DFT results

[DFT-r2SCAN] Cr2Co3Ge2 (R3m): maximum local magnetic moment = 2.79 μB, spontaneous magnetization = 0.00 T, Fermi-level spin polarization magnitude = 0.0 %, E(lowest non-FM order) − E(FM) = -25 meV per magnetic atom
[DFT-HSE06] Rb2AgI (R-3m): computed energy band gap = 2.0 eV
[r2SCAN+D4] β-diselenium dibromide: formation energy from the elements = -0.1 eV atom⁻¹
[r2SCAN+U] cubic double perovskite Sr2CrRuO6: maximum local magnetic moment = 2.24 μB, spontaneous magnetization = 0.00 T, E(lowest non-FM order) − E(FM) = -281 meV per magnetic atom
[DD-r2SCANH with spin-orbit coupling] RbSrBr3 (Pnma): computed energy band gap = 7.5 eV
[r2SCAN+D4] (H2S2)(Br2) (P-1): atomic volume = 21 Å3/atom
[r2SCAN+U] MgFe2O3 (C2): magnetic moment = 0.0 μB per atom
[r2SCANh] Ba2BiO3I (P3m1): atomic volume = 32 Å3/atom